[DFT (r2SCAN)] quadruple perovskite SrCu3Fe4O12: site-projected magnetic moment of Cu = -0.50 μB, site-projected magnetic moment of Fe = 3.16 μB, site-projected magnetic moment of O = 0.07 μB